| crystal | system | method | remark | log10 of the prefactor of the reaction from the adsorbed state in s⁻¹ (250 °C) | log10 of the rate constant of the reaction from the adsorbed state in s⁻¹ (250 °C) |
|---|---|---|---|---|---|
| bare W(110) | reaction [C4H9S]* + Hf(MeCp)2Me(OMe) → Me* + [C4H9S]Hf(MeCp)2(OMe) (Hf(MeCp)2Me(OMe) = methoxo(methyl)bis(methylcyclopentadienyl)hafnium) at a full inhibitor layer of butanethiol (bound by BuSH → C4H9S* + ½ H2; 6.1 per nm²), less one molecule per cell,, 1.48 nm² cell, gas at 10 Pa | transition-state theory on r2SCAN+rVV10 | not checked against measurements; from a constrained structure, not a true saddle; the reference layer relaxed to a lower form; with estimated vibrations | 9.7 | -37.6 |